Computed values

r²SCAN+rVV10 gives Cs<sub>3</sub>Ta<sub>18</sub>W<sub>12</sub>Sn<sub>2</sub>Sb<sub>4</sub> (C2/m, No. 12) a density of 11.38 g/cm³, an energy above competing phases of 127 meV/atom, a cohesive energy of 7.03 eV/atom and a states at Fermi level of 0.68 per eV per atom.

r²SCAN+rVV10 gives pyrochlore Sn<sub>2</sub>Nb<sub>2</sub>O<sub>7</sub> a density of 5.99 g/cm³, an energy above competing phases of 142 meV/atom and a cohesive energy of 5.96 eV/atom.

r2SCAN meta-GGA gives SrCa<sub>2</sub>SnTe<sub>4</sub> (strontium calcium tin telluride) (I4/mmm, No. 139) a density of 4.87 g/cm³, an energy above competing phases of 26 meV/atom and a cohesive energy of 3.80 eV/atom.

r2SCAN meta-GGA gives intermetallic Ta<sub>3</sub>NbSn (P4/nmm, No. 129) a density of 13.28 g/cm³, an energy above competing phases of 134 meV/atom, a cohesive energy of 6.71 eV/atom and a states at Fermi level of 0.88 per eV per atom.

HSE06+D3 predicts that B<sub>15</sub>PN<sub>16</sub> (P6<sub>3</sub>mc, No. 186) has a density of 2.17 g/cm³ and an energy above competing phases of 78 meV/atom.

Experiment gives Ni (Fm-3m) a cohesive energy of 4.435 eV per atom (0 K). Experiment gives Ni (α) a density of 8.9 g/cm³ (293 K). r2SCAN meta-GGA predicts that Ni (P6<sub>3</sub>/mmc, No. 194) has a density of 9.24 g/cm³, an energy above competing phases of 17 meV/atom, a cohesive energy of 4.64 eV/atom and a states at Fermi level of 1.30 per eV per atom.

r2SCAN meta-GGA predicts that SrPbSiO<sub>5</sub> (C2/c, No. 15) has a density of 6.09 g/cm³ and a cohesive energy of 5.32 eV/atom.

r2SCAN meta-GGA gives BaVO2(SeO3)F (Pbca) a density of 4.36 g/cm³, an energy above competing phases of -23 meV/atom and a cohesive energy of 5.10 eV/atom.

r2SCAN meta-GGA gives TlAgMgHgS<sub>4</sub> (I-4, No. 82) a density of 5.54 g/cm³, an energy above competing phases of 30 meV/atom and a cohesive energy of 2.93 eV/atom.

r2SCAN meta-GGA predicts that Zr<sub>3</sub>C<sub>2</sub>N (P4/nmm, No. 129) has a density of 6.76 g/cm³, an energy above competing phases of 30 meV/atom, a cohesive energy of 7.52 eV/atom and a states at Fermi level of 0.23 per eV per atom.

r2SCAN meta-GGA predicts that PtCu<sub>3</sub>N (platinum copper nitride) (Pm-3m, No. 221) has a density of 11.64 g/cm³, an energy above competing phases of 252 meV/atom, a cohesive energy of 4.31 eV/atom and a states at Fermi level of 0.25 per eV per atom.

r2SCAN meta-GGA predicts that Li<sub>2</sub>Mg<sub>2</sub>Hf<sub>3</sub>B<sub>10</sub> (lithium magnesium hafnium boride) (P3m1, No. 156) has a density of 6.25 g/cm³, an energy above competing phases of 25 meV/atom, a cohesive energy of 5.79 eV/atom and a states at Fermi level of 0.11 per eV per atom.